Q: What does DD-PBE0 on HSE06 geometries give for F on O's site next to Ti on Mg's site in MgO in Fm-3m (charge 0, spin 3/2, about Cs symmetry, nucleus: Mg with 5 O at 2.03 to 2.13 Å, 2.93 Å from the atom with the most spin, mean of 2 alike) (remark: the isotropic part lacks core polarization)?
A: The A_iso(²⁵Mg) is -7.51 MHz and the anisotropic ²⁵Mg hyperfine coupling constant b (A∥ = a + 2b) is -0.60 MHz.

Q: What does r2SCAN on HSE06 geometries give for a defect pair of a Mg atom occupying a Hf lattice site and a vacancy on the O sublattice in HfO2 in Pca2_1 (charge -1, spin 1/2, on the O site with 3 Hf at a mean 2.10 Å, about C1 symmetry, nucleus: Mg with 6 O at 2.10 to 2.47 Å, part of the defect, 3.95 Å from the atom with the most spin) (remark: the electron may be partly the host's own; the isotropic part lacks core polarization)?
A: The A_iso(²⁵Mg) is -12.1 MHz and the anisotropic ²⁵Mg hyperfine coupling constant b (A∥ = a + 2b) is -0.92 MHz.